Relaxed structures from a DFT study of Bi substituting for Au at the Σ7 (321)[-111] symmetric tilt grain boundary in fcc Au; one Bi atom per 0.32 nm² of boundary, pulled along its normal at 0 K with the lateral lattice held, 44-site bicrystal 5.1 Å across at its narrowest with boundaries 12 Å apart

They can include metastable forms, forms that only their symmetry keeps from distorting, and reference structures, such as a clean host or a free molecule. Many lattices were held, and may come from another functional. Learned potentials proposed many of the starting structures, and made any amorphous part.

A periodic cell (42 Au and 2 Bi atoms), relaxed in r2SCAN with the lattice held, which leaves a compressive stress of 3.9 GPa along z:
44
Lattice="4.7654 4.4576 0 -2.3827 4.4576 0 0 0 24.8526" pbc="T T T"
Au 3.548 5.767 0.575
Au 1.105 7.391 1.064
Au 1.111 4.37 1.685
Au 1.178 1.545 2.028
Au -1.258 3.203 2.661
Au 3.561 4.798 3.246
Au 1.151 6.359 3.764
Au 1.168 3.474 4.32
Au -1.194 5.09 4.835
Au 3.571 6.682 5.389
Au 3.571 3.816 5.941
Au 1.208 5.432 6.455
Au 1.225 2.547 7.011
Au -1.185 4.11 7.53
Au 3.635 5.704 8.118
Au 1.199 7.362 8.748
Au 1.264 4.537 9.09
Au 1.271 1.521 9.713
Au -1.174 3.146 10.202
Au 1.288 3.533 11.602
Bi 3.97 4.916 11.602
Au 1.18 6.319 11.601
Au -1.175 3.149 13.001
Au 1.268 1.525 13.49
Au 1.263 4.547 14.112
Au 1.195 7.372 14.455
Au 3.633 5.713 15.088
Au -1.187 4.118 15.673
Au 1.223 2.558 16.19
Au 1.205 5.442 16.748
Au 3.568 3.826 17.262
Au 3.568 6.692 17.816
Au -1.197 5.1 18.368
Au 1.166 3.484 18.882
Au 1.149 6.369 19.439
Au 3.559 4.806 19.958
Au -1.26 3.212 20.544
Au 1.176 1.553 21.175
Au 1.11 4.378 21.517
Au 1.103 7.395 22.14
Au 3.548 5.771 22.629
Au 1.193 2.598 24.027
Bi -1.596 4.001 24.029
Au 1.086 5.384 24.028

A periodic cell (42 Au and 2 Bi atoms), relaxed in r2SCAN with the lattice held, which leaves a tensile stress of 1.1 GPa along z:
44
Lattice="4.7654 4.4576 0 -2.3827 4.4576 0 0 0 25.5981" pbc="T T T"
Au 3.622 5.738 0.596
Au 1.16 7.339 1.119
Au 1.168 4.383 1.739
Au 1.217 1.551 2.139
Au -1.205 3.184 2.752
Au 3.607 4.783 3.341
Au 1.186 6.352 3.903
Au 1.193 3.485 4.444
Au -1.18 5.084 4.996
Au -1.188 2.225 5.553
Au 3.569 3.824 6.107
Au 1.196 5.423 6.659
Au 1.203 2.556 7.2
Au -1.22 4.127 7.762
Au 3.593 5.725 8.354
Au 1.169 7.357 8.96
Au 1.219 4.525 9.363
Au 1.23 1.572 9.987
Au -1.244 3.176 10.505
Bi 3.941 4.952 11.944
Au 1.211 3.584 11.951
Au 1.11 6.368 11.957
Au -1.252 3.173 13.394
Au 1.213 1.571 13.915
Au 1.204 4.525 14.538
Au 1.155 7.358 14.938
Au 3.578 5.726 15.547
Au -1.234 4.126 16.137
Au 1.186 2.557 16.7
Au 1.18 5.424 17.242
Au 3.552 3.826 17.792
Au 3.56 6.684 18.349
Au -1.197 5.086 18.904
Au 1.177 3.487 19.456
Au 1.17 6.355 19.997
Au 3.591 4.784 20.56
Au -1.221 3.186 21.15
Au 1.204 1.553 21.759
Au 1.153 4.386 22.162
Au 1.142 7.34 22.784
Au 3.615 5.737 23.303
Bi -1.571 3.962 24.743
Au 1.158 5.331 24.749
Au 1.259 2.547 24.76

A periodic cell (42 Au and 2 Bi atoms), relaxed in r2SCAN with the lattice held, which leaves a tensile stress of 4.6 GPa along z:
44
Lattice="4.7654 4.4576 0 -2.3827 4.4576 0 0 0 26.3437" pbc="T T T"
Au 3.754 5.731 0.588
Au 1.376 7.323 1.171
Au 1.35 4.42 1.786
Au 1.364 1.565 2.26
Au -1.025 3.182 2.839
Au 3.77 4.78 3.431
Au 1.351 6.351 4.018
Au 1.346 3.494 4.561
Au -1.033 5.079 5.132
Au -1.052 2.217 5.715
Au 3.707 3.82 6.253
Au 1.326 5.392 6.838
Au 1.315 2.531 7.373
Au -1.102 4.135 7.978
Au 3.718 5.73 8.6
Au 1.281 7.319 9.107
Au 1.335 4.477 9.602
Au 1.391 1.598 10.297
Au -1.23 3.207 10.77
Bi 3.908 4.968 12.178
Au 1.149 3.64 12.269
Au 1.004 6.401 12.602
Au -1.371 3.192 13.763
Au 1.011 1.599 14.342
Au 1.034 4.501 14.957
Au 1.018 7.356 15.43
Au 3.408 5.738 16.011
Au -1.388 4.141 16.602
Au 1.03 2.572 17.188
Au 1.034 5.429 17.731
Au 3.413 3.844 18.303
Au 3.431 6.706 18.887
Au -1.329 5.103 19.423
Au 1.051 3.531 20.007
Au 1.062 6.391 20.544
Au 3.479 4.786 21.149
Au -1.344 3.191 21.773
Au 1.094 1.602 22.274
Au 1.039 4.445 22.772
Au 0.979 7.322 23.471
Au 3.608 5.712 23.939
Bi -1.527 3.952 25.344
Au 1.233 5.276 25.44
Au 1.383 2.517 25.784

A periodic cell (42 Au and 2 Bi atoms), relaxed in r2SCAN with the lattice held, which leaves a tensile stress of 6.6 GPa along z:
44
Lattice="4.7654 4.4576 0 -2.3827 4.4576 0 0 0 27.0893" pbc="T T T"
Au 3.726 5.773 0.59
Au 1.432 7.385 1.233
Au 1.363 4.519 1.839
Au 1.37 1.647 2.424
Au -1.005 3.25 2.944
Au 3.773 4.846 3.54
Au 1.372 6.425 4.137
Au 1.351 3.579 4.695
Au -1.035 5.153 5.279
Au -1.058 2.286 5.871
Au 3.693 3.877 6.409
Au 1.301 5.442 7.022
Au 1.299 2.593 7.559
Au -1.125 4.201 8.163
Au 3.67 5.777 8.769
Au 1.278 7.368 9.329
Au 1.32 4.539 9.872
Au 1.329 1.685 10.499
Au -1.168 3.27 10.979
Bi 3.977 4.89 12.512
Au 1.174 3.663 12.584
Au 0.983 6.4 13.218
Au -1.341 3.149 14.135
Au 0.953 1.539 14.779
Au 1.02 4.406 15.383
Au 1.012 7.277 15.968
Au 3.388 5.672 16.489
Au -1.39 4.078 17.085
Au 1.011 2.498 17.682
Au 1.032 5.344 18.239
Au 3.418 3.77 18.823
Au 3.442 6.636 19.415
Au -1.309 5.045 19.953
Au 1.084 3.478 20.567
Au 1.087 6.327 21.104
Au 3.509 4.72 21.706
Au -1.285 3.145 22.313
Au 1.107 1.553 22.873
Au 1.064 4.381 23.419
Au 1.057 7.236 24.04
Au 3.552 5.651 24.522
Bi -1.59 4.036 26.054
Au 1.211 5.266 26.13
Au 1.401 2.528 26.762

A periodic cell (42 Au and 2 Bi atoms), relaxed in r2SCAN with the lattice held, which leaves a tensile stress of 4.9 GPa along z:
44
Lattice="4.7654 4.4576 0 -2.3827 4.4576 0 0 0 27.8349" pbc="T T T"
Au -0.92 1.961 0.84
Au 1.548 7.953 1.54
Au 1.441 5.017 1.661
Au 1.567 2.244 2.725
Au -0.812 3.873 3.102
Au 3.902 5.474 3.711
Au 1.574 7.062 4.324
Au 1.527 4.236 4.837
Au -0.847 5.783 5.445
Au -0.857 2.93 6.014
Au 3.872 4.527 6.555
Au 1.517 6.103 7.174
Au 1.497 3.25 7.686
Au -0.909 4.856 8.235
Au -0.903 1.945 8.922
Au 1.527 8.018 9.456
Au 1.548 5.185 10.04
Au 1.527 2.338 10.477
Au -0.9 3.999 11.029
Au 1.354 4.023 12.695
Bi 4.293 4.448 13.082
Au 0.589 6.454 13.889
Au 3.301 6.946 14.789
Au 0.844 0.959 15.476
Au 0.965 3.9 15.539
Au 0.821 6.659 16.656
Au 3.2 5.031 17.032
Au -1.512 3.436 17.644
Au 0.816 1.85 18.256
Au 0.861 4.678 18.771
Au 3.236 3.133 19.374
Au 3.246 5.988 19.944
Au -1.481 4.392 20.488
Au 0.876 2.82 21.104
Au 0.897 5.675 21.623
Au 3.301 4.07 22.166
Au 3.3 6.987 22.851
Au 0.871 0.916 23.385
Au 0.846 3.748 23.98
Au 0.869 6.597 24.413
Au 3.298 4.941 24.955
Au 1.065 4.931 26.644
Bi -1.878 4.463 26.987
Au 1.787 2.477 27.796

A periodic cell (42 Au and 2 Bi atoms), relaxed in r2SCAN with the lattice held, which leaves a tensile stress of 6.0 GPa along z:
44
Lattice="4.7654 4.4576 0 -2.3827 4.4576 0 0 0 28.5805" pbc="T T T"
Au 1.807 2.496 0.075
Au -0.944 2.151 1
Au 1.334 5.133 1.453
Au 3.891 3.677 1.676
Au 1.586 2.486 2.877
Au -0.797 4.093 3.218
Au 3.939 5.685 3.861
Au 1.609 7.278 4.477
Au 1.574 4.441 5.01
Au 1.59 1.523 5.601
Au -0.814 3.129 6.178
Au 3.93 4.73 6.739
Au 1.566 6.29 7.357
Au 1.547 3.425 7.867
Au -0.85 5.023 8.446
Au -0.855 2.116 9.128
Au 3.983 3.734 9.669
Au 1.603 5.336 10.261
Au 1.588 2.5 10.656
Au -0.838 4.168 11.304
Au 1.488 4.118 12.923
Bi 4.424 4.312 13.514
Au 0.585 6.428 14.368
Au 3.336 6.771 15.294
Au 1.059 3.791 15.742
Au -1.498 5.245 15.969
Au 0.809 6.435 17.17
Au 3.191 4.829 17.512
Au -1.544 3.238 18.155
Au 0.786 1.644 18.77
Au 0.821 4.481 19.304
Au 0.805 7.4 19.895
Au 3.209 5.793 20.472
Au -1.535 4.193 21.032
Au 0.829 2.632 21.65
Au 0.848 5.497 22.16
Au 3.246 3.899 22.738
Au 3.25 6.806 23.422
Au -1.588 5.189 23.961
Au 0.792 3.587 24.552
Au 0.807 6.424 24.948
Au 3.231 4.755 25.597
Au 0.906 4.808 27.215
Bi -2.03 4.612 27.803

A periodic cell (42 Au and 2 Bi atoms), relaxed in r2SCAN with the lattice held, which leaves a tensile stress of 5.7 GPa along z:
44
Lattice="4.7654 4.4576 0 -2.3827 4.4576 0 0 0 29.326" pbc="T T T"
Au 1.486 2.289 0.383
Au 1.299 5.139 0.94
Au -1.197 2.332 1.386
Au 3.613 3.792 1.707
Au 1.09 3.121 3.055
Au -1.348 4.641 3.444
Au 3.47 6.217 4.146
Au 3.475 3.355 4.644
Au 1.081 4.993 5.21
Au 1.111 2.083 5.783
Au -1.323 3.701 6.379
Au 3.443 5.289 6.958
Au 1.073 6.849 7.562
Au 1.057 3.972 8.038
Au 1.035 1.112 8.653
Au -1.341 2.685 9.316
Au 3.507 4.306 9.895
Au 1.106 5.886 10.384
Au 1.103 3.026 10.815
Au -1.299 4.692 11.556
Au 1.216 4.772 12.952
Bi 3.99 4.623 13.897
Au 0.907 6.629 15.046
Au 1.094 3.779 15.602
Au 3.591 6.584 16.048
Au -1.219 5.126 16.37
Au 1.307 5.795 17.717
Au 3.744 4.276 18.108
Au -1.073 2.701 18.808
Au -1.076 5.562 19.307
Au 1.317 3.924 19.874
Au 1.288 6.835 20.445
Au 3.722 5.217 21.043
Au -1.044 3.628 21.621
Au 1.327 2.069 22.225
Au 1.342 4.946 22.701
Au 1.365 7.805 23.317
Au 3.74 6.231 23.981
Au -1.108 4.61 24.558
Au 1.294 3.03 25.046
Au 1.296 5.89 25.479
Au 3.698 4.223 26.22
Au 1.18 4.144 27.615
Bi -1.594 4.294 28.561

A periodic cell (42 Au and 2 Bi atoms), relaxed in r2SCAN with the lattice held, which leaves a tensile stress of 6.2 GPa along z:
44
Lattice="4.7654 4.4576 0 -2.3827 4.4576 0 0 0 27.4621" pbc="T T T"
Au 3.657 6.013 0.512
Au 1.5 7.644 1.349
Au 1.417 4.72 1.84
Au 1.466 1.846 2.607
Au -0.913 3.451 3
Au 3.835 5.07 3.615
Au 1.476 6.66 4.213
Au 1.422 3.827 4.769
Au -0.959 5.386 5.369
Au -0.975 2.524 5.943
Au 3.756 4.111 6.48
Au 1.382 5.691 7.105
Au 1.369 2.848 7.636
Au -1.047 4.458 8.195
Au 3.728 6.014 8.84
Au 1.369 7.617 9.404
Au 1.412 4.808 10.003
Au 1.372 1.963 10.499
Au -1.046 3.574 10.984
Au 1.184 3.772 12.714
Bi 4.057 4.698 12.738
Au 0.869 6.448 13.612
Au -1.264 2.921 14.242
Au 0.895 1.291 15.078
Au 0.976 4.215 15.572
Au 0.926 7.088 16.335
Au 3.307 5.483 16.727
Au -1.444 3.863 17.344
Au 0.916 2.273 17.943
Au 0.97 5.105 18.498
Au 3.352 3.547 19.097
Au 3.368 6.406 19.673
Au -1.364 4.818 20.208
Au 1.01 3.237 20.834
Au 1.021 6.079 21.363
Au 3.439 4.469 21.922
Au -1.337 2.913 22.57
Au 1.023 1.309 23.133
Au 0.98 4.117 23.734
Au 1.021 6.962 24.226
Au 3.438 5.349 24.71
Au 1.211 5.16 26.445
Bi -1.664 4.238 26.47
Au 1.526 2.484 27.346

A periodic cell (42 Au and 2 Bi atoms), relaxed in r2SCAN with the lattice held, which leaves a tensile stress of 6.9 GPa along z:
44
Lattice="4.7654 4.4576 0 -2.3827 4.4576 0 0 0 27.2757" pbc="T T T"
Au 3.697 5.793 0.596
Au 1.43 7.413 1.247
Au 1.344 4.552 1.847
Au 1.355 1.676 2.471
Au -1.02 3.276 2.972
Au 3.751 4.869 3.565
Au 1.356 6.452 4.162
Au 1.33 3.607 4.727
Au -1.057 5.176 5.312
Au -1.082 2.309 5.904
Au 3.666 3.896 6.44
Au 1.273 5.464 7.063
Au 1.274 2.617 7.598
Au -1.151 4.224 8.193
Au 3.636 5.795 8.801
Au 1.26 7.392 9.381
Au 1.299 4.569 9.936
Au 1.285 1.716 10.519
Au -1.163 3.302 11.016
Bi 3.997 4.85 12.6
Au 1.181 3.654 12.653
Au 0.998 6.393 13.363
Au -1.317 3.139 14.232
Au 0.955 1.519 14.881
Au 1.041 4.377 15.482
Au 1.029 7.251 16.102
Au 3.405 5.65 16.606
Au -1.366 4.057 17.199
Au 1.029 2.473 17.797
Au 1.054 5.317 18.361
Au 3.442 3.746 18.947
Au 3.466 6.613 19.537
Au -1.281 5.026 20.074
Au 1.111 3.457 20.698
Au 1.11 6.305 21.233
Au 3.535 4.698 21.825
Au -1.252 3.128 22.434
Au 1.122 1.533 23.016
Au 1.08 4.354 23.575
Au 1.101 7.204 24.15
Au 3.542 5.614 24.645
Bi -1.618 4.09 26.239
Au 1.203 5.273 26.292
Au 1.386 2.533 27.012

A periodic cell (42 Au and 2 Bi atoms), relaxed in PBEsol with the lattice held, which leaves a compressive stress of 4.0 GPa along z:
44
Lattice="4.7135 4.4091 0 -2.3567 4.4091 0 0 0 24.5818" pbc="T T T"
Au 3.509 5.704 0.561
Au 1.092 7.317 1.046
Au 1.098 4.326 1.655
Au 1.162 1.528 1.991
Au -1.244 3.169 2.622
Au 3.52 4.745 3.206
Au 1.143 6.292 3.711
Au 1.16 3.437 4.265
Au -1.176 5.038 4.769
Au -1.174 2.201 5.323
Au 3.541 3.773 5.874
Au 1.206 5.374 6.379
Au 1.221 2.519 6.932
Au -1.155 4.067 7.437
Au 3.609 5.64 8.024
Au 1.203 7.28 8.65
Au 1.267 4.483 8.99
Au 1.272 1.496 9.598
Au -1.147 3.111 10.08
Au 1.269 3.471 11.469
Bi 3.903 4.85 11.465
Au 1.183 6.244 11.467
Au -1.151 3.11 12.852
Au 1.267 1.496 13.337
Au 1.261 4.487 13.946
Au 1.197 7.285 14.282
Au 3.603 5.644 14.913
Au -1.16 4.068 15.497
Au 1.216 2.52 16.002
Au 1.199 5.375 16.556
Au 3.535 3.775 17.06
Au 3.533 6.612 17.613
Au -1.182 5.039 18.165
Au 1.154 3.439 18.67
Au 1.138 6.294 19.223
Au 3.514 4.746 19.728
Au -1.25 3.172 20.314
Au 1.156 1.532 20.942
Au 1.092 4.329 21.281
Au 1.087 7.317 21.889
Au 3.505 5.701 22.371
Au 1.175 2.569 23.759
Bi -1.545 3.963 23.756
Au 1.089 5.342 23.76

A periodic cell (42 Au and 2 Bi atoms), relaxed in PBEsol with the lattice held, which leaves a tensile stress of 1.7 GPa along z:
44
Lattice="4.7135 4.4091 0 -2.3567 4.4091 0 0 0 25.3193" pbc="T T T"
Au 3.58 5.682 0.581
Au 1.136 7.275 1.103
Au 1.141 4.34 1.699
Au 1.191 1.537 2.101
Au -1.206 3.154 2.711
Au 3.548 4.733 3.298
Au 1.161 6.285 3.846
Au 1.167 3.448 4.382
Au -1.178 5.032 4.927
Au 3.528 6.612 5.481
Au 3.521 3.782 6.036
Au 1.176 5.366 6.58
Au 1.182 2.529 7.117
Au -1.204 4.082 7.665
Au 3.55 5.661 8.252
Au 1.153 7.277 8.86
Au 1.204 4.473 9.263
Au 1.209 1.54 9.86
Au -1.236 3.133 10.381
Au 1.178 3.503 11.811
Bi 3.855 4.883 11.81
Au 1.097 6.276 11.813
Au -1.237 3.134 13.241
Au 1.205 1.542 13.765
Au 1.201 4.477 14.358
Au 1.151 7.281 14.761
Au 3.546 5.663 15.371
Au -1.207 4.084 15.958
Au 1.18 2.533 16.506
Au 1.173 5.37 17.042
Au 3.519 3.786 17.586
Au 3.526 6.615 18.142
Au -1.181 5.035 18.695
Au 1.165 3.451 19.239
Au 1.159 6.288 19.776
Au 3.546 4.736 20.325
Au -1.208 3.157 20.913
Au 1.189 1.541 21.519
Au 1.139 4.344 21.922
Au 1.133 7.276 22.52
Au 3.58 5.683 23.041
Au 1.246 2.54 24.472
Bi -1.513 3.933 24.47
Au 1.165 5.312 24.471

A periodic cell (42 Au and 2 Bi atoms), relaxed in PBEsol with the lattice held, which leaves a tensile stress of 5.9 GPa along z:
44
Lattice="4.7135 4.4091 0 -2.3567 4.4091 0 0 0 26.0567" pbc="T T T"
Au 3.635 5.682 0.616
Au 1.167 7.255 1.154
Au 1.176 4.366 1.748
Au 1.214 1.558 2.218
Au -1.173 3.156 2.806
Au 3.573 4.731 3.397
Au 1.182 6.29 3.975
Au 1.181 3.462 4.509
Au -1.172 5.034 5.086
Au 3.528 6.613 5.642
Au 3.515 3.784 6.199
Au 1.162 5.354 6.776
Au 1.16 2.529 7.31
Au -1.229 4.086 7.889
Au 3.515 5.66 8.478
Au 1.128 7.258 9.065
Au 1.166 4.452 9.542
Au 1.173 1.562 10.13
Au -1.293 3.134 10.667
Au 1.051 6.292 12.149
Au 1.111 3.514 12.161
Bi 3.834 4.895 12.153
Au -1.3 3.127 13.643
Au 1.171 1.552 14.181
Au 1.16 4.44 14.779
Au 1.123 7.249 15.247
Au 3.511 5.651 15.833
Au -1.235 4.076 16.424
Au 1.156 2.518 17.004
Au 1.159 5.345 17.538
Au 3.512 3.775 18.113
Au 3.525 6.603 18.67
Au -1.175 5.025 19.229
Au 1.179 3.454 19.806
Au 1.18 6.281 20.339
Au 3.57 4.724 20.916
Au -1.174 3.15 21.505
Au 1.213 1.552 22.096
Au 1.175 4.359 22.57
Au 1.168 7.25 23.157
Au 3.632 5.677 23.696
Au 1.285 2.52 25.175
Bi -1.497 3.916 25.185
Au 1.225 5.298 25.187

A periodic cell (42 Au and 2 Bi atoms), relaxed in PBEsol with the lattice held, which leaves a tensile stress of 8.4 GPa along z:
44
Lattice="4.7135 4.4091 0 -2.3567 4.4091 0 0 0 26.7942" pbc="T T T"
Au 3.59 5.659 0.704
Au 1.059 7.23 1.207
Au 1.078 4.386 1.812
Au 1.126 1.577 2.38
Au -1.259 3.151 2.915
Au 3.477 4.712 3.507
Au 1.093 6.293 4.118
Au 1.085 3.471 4.654
Au -1.283 5.021 5.256
Au 3.423 6.597 5.797
Au 3.399 3.762 6.383
Au 1.042 5.325 6.964
Au 1.032 2.501 7.515
Au -1.354 4.058 8.103
Au 3.375 5.629 8.691
Au 1.021 7.216 9.261
Au 1.025 4.383 9.792
Au 0.985 1.537 10.378
Au -1.366 3.124 10.982
Au 0.985 6.273 12.064
Au 1.082 3.513 12.532
Bi 3.817 4.881 12.616
Au -1.251 3.148 14.103
Au 1.278 1.576 14.602
Au 1.257 4.418 15.212
Au 1.212 7.228 15.775
Au 3.596 5.652 16.311
Au -1.141 4.09 16.906
Au 1.243 2.51 17.515
Au 1.252 5.332 18.05
Au 3.618 3.779 18.654
Au -1.086 2.202 19.195
Au -1.062 5.037 19.779
Au 1.295 3.475 20.362
Au 1.305 6.297 20.912
Au 3.692 4.741 21.501
Au -1.038 3.171 22.089
Au 1.317 1.585 22.66
Au 1.312 4.419 23.191
Au 1.351 7.264 23.775
Au 3.705 5.679 24.378
Au 1.35 2.536 25.464
Au 1.256 5.297 25.928
Bi -1.477 3.925 26.014

A periodic cell (42 Au and 2 Bi atoms), relaxed in PBEsol with the lattice held, which leaves a tensile stress of 9.7 GPa along z:
44
Lattice="4.7135 4.4091 0 -2.3567 4.4091 0 0 0 27.5317" pbc="T T T"
Au 3.55 5.641 0.829
Au 1.14 7.214 1.345
Au 1.109 4.385 1.873
Au 1.152 1.584 2.481
Au -1.19 3.16 3.069
Au 3.526 4.701 3.649
Au 1.136 6.276 4.249
Au 1.141 3.456 4.798
Au -1.235 5.002 5.422
Au 3.464 6.566 5.96
Au 3.441 3.721 6.553
Au 1.078 5.275 7.14
Au 1.059 2.452 7.711
Au -1.314 4.012 8.303
Au 3.405 5.571 8.888
Au 1.056 7.146 9.431
Au 1.061 4.295 10.038
Au 0.993 1.484 10.636
Au -1.31 3.087 11.227
Au 1.048 6.219 12.176
Au 1.115 3.455 12.908
Bi 3.896 4.816 12.952
Au -1.204 3.166 14.597
Au 1.201 1.591 15.115
Au 1.235 4.419 15.641
Au 1.193 7.221 16.249
Au 3.533 5.644 16.837
Au -1.18 4.102 17.419
Au 1.207 2.526 18.017
Au 1.202 5.348 18.566
Au 3.579 3.801 19.191
Au -1.121 2.236 19.728
Au -1.096 5.08 20.322
Au 1.266 3.524 20.909
Au 1.285 6.347 21.479
Au 3.66 4.788 22.072
Au -1.06 3.228 22.656
Au 1.291 1.653 23.201
Au 1.286 4.502 23.805
Au 1.353 7.316 24.404
Au 3.655 5.713 24.995
Au 1.299 2.582 25.946
Bi -1.549 3.982 26.718
Au 1.229 5.347 26.673

A periodic cell (42 Au and 2 Bi atoms), relaxed in PBEsol with the lattice held, which leaves a tensile stress of 9.6 GPa along z:
44
Lattice="4.7135 4.4091 0 -2.3567 4.4091 0 0 0 27.9004" pbc="T T T"
Au 3.053 4.43 0.719
Au 0.813 6.07 1.558
Au 0.836 3.275 2.153
Au -1.64 4.802 2.358
Au 3.199 6.429 3.13
Au 3.223 3.612 3.79
Au 0.791 5.176 4.361
Au 0.785 2.315 4.928
Au -1.56 3.894 5.5
Au 3.132 5.462 6.079
Au 0.753 7.022 6.657
Au 0.748 4.183 7.242
Au 0.734 1.35 7.819
Au 3.06 7.319 8.396
Au 3.065 4.462 8.985
Au 0.732 6.059 9.577
Au 0.7 3.219 10.115
Au -1.667 4.791 10.685
Au 3.054 6.346 11.319
Au 0.759 5.13 12.394
Au 0.742 2.307 12.873
Bi 3.689 3.702 13.148
Au -0.708 4.374 14.669
Au 1.536 2.737 15.508
Au 1.508 5.531 16.107
Au 3.985 4.005 16.315
Au -0.852 2.379 17.081
Au -0.877 5.197 17.743
Au 1.553 3.632 18.313
Au 1.558 6.494 18.88
Au 3.904 4.915 19.451
Au -0.789 3.348 20.031
Au 1.59 1.788 20.608
Au 1.596 4.626 21.194
Au 1.61 7.46 21.77
Au -0.716 1.492 22.347
Au -0.721 4.348 22.936
Au 1.613 2.753 23.529
Au 1.642 5.593 24.065
Au 4.011 4.021 24.636
Au -0.71 2.464 25.268
Au 1.578 3.688 26.347
Au 1.599 6.512 26.822
Bi -1.326 5.111 27.099

A periodic cell (42 Au and 2 Bi atoms), relaxed in PBEsol with the lattice held, which leaves a tensile stress of 10.0 GPa along z:
44
Lattice="4.7135 4.4091 0 -2.3567 4.4091 0 0 0 27.716" pbc="T T T"
Au 3.547 5.619 0.867
Au 1.163 7.199 1.378
Au 1.116 4.376 1.895
Au 1.164 1.576 2.513
Au -1.173 3.149 3.106
Au 3.539 4.688 3.687
Au 1.151 6.264 4.284
Au 1.155 3.443 4.838
Au -1.223 4.988 5.462
Au 3.474 6.549 6.003
Au 3.449 3.703 6.598
Au 1.086 5.255 7.186
Au 1.064 2.431 7.761
Au -1.309 3.991 8.353
Au 3.41 5.549 8.94
Au 1.058 7.121 9.475
Au 1.064 4.269 10.095
Au 0.992 1.463 10.698
Au -1.299 3.068 11.286
Au 1.057 6.201 12.213
Au 1.117 3.443 13.002
Bi 3.92 4.774 13.027
Au -1.192 3.183 14.725
Au 1.192 1.602 15.235
Au 1.236 4.423 15.757
Au 1.192 7.224 16.371
Au 3.528 5.65 16.963
Au -1.185 4.112 17.547
Au 1.204 2.534 18.143
Au 1.201 5.356 18.696
Au 3.577 3.809 19.321
Au -1.121 2.247 19.86
Au -1.096 5.092 20.452
Au 1.266 3.538 21.043
Au 1.287 6.364 21.618
Au 3.661 4.805 22.209
Au -1.06 3.247 22.797
Au 1.291 1.674 23.334
Au 1.286 4.527 23.951
Au 1.355 7.334 24.556
Au 3.647 5.729 25.139
Au 1.29 2.597 26.071
Bi -1.569 4.022 26.883
Au 1.234 5.356 26.861

A periodic cell (42 Au and 2 Bi atoms), relaxed in RPBE with the lattice held, which leaves a compressive stress of 3.0 GPa along z:
44
Lattice="4.8478 4.5347 0 -2.4239 4.5347 0 0 0 25.2823" pbc="T T T"
Au 3.63 5.865 0.581
Au 1.153 7.52 1.091
Au 1.153 4.442 1.708
Au 1.223 1.566 2.056
Au -1.253 3.255 2.708
Au 3.647 4.878 3.3
Au 1.195 6.462 3.83
Au 1.213 3.532 4.39
Au -1.193 5.176 4.917
Au -1.193 2.259 5.481
Au 3.654 3.878 6.04
Au 1.248 5.522 6.568
Au 1.263 2.593 7.127
Au -1.187 4.18 7.658
Au 3.711 5.799 8.255
Au 1.23 7.486 8.894
Au 1.3 4.612 9.255
Au 1.3 1.542 9.871
Au -1.192 3.199 10.374
Au 1.297 3.565 11.805
Bi 4.016 4.988 11.785
Au 1.198 6.409 11.805
Au -1.213 3.194 13.222
Au 1.265 1.538 13.732
Au 1.265 4.616 14.35
Au 1.195 7.492 14.697
Au 3.671 5.803 15.349
Au -1.23 4.179 15.941
Au 1.223 2.595 16.471
Au 1.206 5.525 17.032
Au 3.611 3.881 17.558
Au 3.612 6.798 18.122
Au -1.235 5.179 18.681
Au 1.171 3.535 19.21
Au 1.156 6.465 19.768
Au 3.607 4.878 20.299
Au -1.292 3.259 20.896
Au 1.189 1.571 21.536
Au 1.119 4.445 21.896
Au 1.118 7.515 22.511
Au 3.609 5.859 23.015
Au 1.219 2.648 24.446
Bi -1.6 4.07 24.427
Au 1.12 5.493 24.446

A periodic cell (42 Au and 2 Bi atoms), relaxed in RPBE with the lattice held, which leaves a tensile stress of 0.9 GPa along z:
44
Lattice="4.8478 4.5347 0 -2.4239 4.5347 0 0 0 26.0407" pbc="T T T"
Au 3.686 5.833 0.602
Au 1.183 7.468 1.146
Au 1.187 4.458 1.757
Au 1.237 1.574 2.172
Au -1.222 3.238 2.799
Au 3.668 4.864 3.394
Au 1.204 6.456 3.969
Au 1.213 3.545 4.512
Au -1.203 5.171 5.08
Au 3.637 6.795 5.643
Au 3.629 3.885 6.206
Au 1.214 5.51 6.773
Au 1.222 2.598 7.315
Au -1.241 4.193 7.892
Au 3.65 5.818 8.49
Au 1.188 7.477 9.11
Au 1.241 4.596 9.529
Au 1.245 1.59 10.143
Au -1.267 3.227 10.682
Bi 3.996 5.028 12.148
Au 1.235 3.608 12.153
Au 1.146 6.453 12.163
Au -1.272 3.226 13.623
Au 1.23 1.591 14.167
Au 1.227 4.6 14.778
Au 1.177 7.483 15.194
Au 3.637 5.821 15.818
Au -1.253 4.196 16.415
Au 1.211 2.603 16.99
Au 1.201 5.515 17.533
Au 3.617 3.889 18.1
Au 3.626 6.8 18.663
Au -1.214 5.174 19.226
Au 1.201 3.548 19.793
Au 1.195 6.46 20.336
Au 3.656 4.865 20.91
Au -1.235 3.241 21.51
Au 1.226 1.58 22.129
Au 1.173 4.462 22.55
Au 1.17 7.467 23.161
Au 3.679 5.831 23.701
Au 1.267 2.605 25.175
Bi -1.584 4.031 25.169
Au 1.178 5.451 25.175

A periodic cell (42 Au and 2 Bi atoms), relaxed in RPBE with the lattice held, which leaves a tensile stress of 3.7 GPa along z:
44
Lattice="4.8478 4.5347 0 -2.4239 4.5347 0 0 0 26.7992" pbc="T T T"
Au 3.731 5.821 0.637
Au 1.213 7.442 1.189
Au 1.222 4.488 1.803
Au 1.258 1.602 2.294
Au -1.188 3.243 2.89
Au 3.695 4.861 3.492
Au 1.23 6.464 4.097
Au 1.229 3.562 4.638
Au -1.193 5.17 5.237
Au -1.207 2.26 5.805
Au 3.627 3.884 6.368
Au 1.205 5.491 6.966
Au 1.203 2.588 7.507
Au -1.262 4.195 8.115
Au 3.623 5.814 8.72
Au 1.175 7.451 9.309
Au 1.213 4.564 9.798
Au 1.23 1.614 10.422
Au -1.306 3.236 10.969
Au 1.201 3.635 12.5
Bi 4.002 5.056 12.494
Au 1.142 6.49 12.54
Au -1.311 3.236 14.036
Au 1.203 1.614 14.588
Au 1.195 4.567 15.205
Au 1.16 7.454 15.692
Au 3.607 5.812 16.289
Au -1.277 4.194 16.893
Au 1.189 2.59 17.498
Au 1.191 5.493 18.038
Au 3.614 3.883 18.636
Au 3.628 6.794 19.204
Au -1.205 5.17 19.769
Au 1.219 3.562 20.367
Au 1.22 6.464 20.908
Au 3.686 4.86 21.514
Au -1.196 3.241 22.117
Au 1.251 1.601 22.712
Au 1.215 4.487 23.202
Au 1.203 7.441 23.817
Au 3.728 5.821 24.369
Au 1.276 2.57 25.915
Bi -1.583 4.004 25.9
Au 1.219 5.426 25.901
